Within DFT-PBEsol, Pt$_{\mathrm{Ru}}$ in tetragonal RuCoAl$_{2}$ (space group I4/mmm) (dopant: Pt, 25%) (remark: doubtful) is found to have a density of electronic states g(E) within roughly 0.4 eV on either side of the Fermi level of 0.328 states/eV per atom.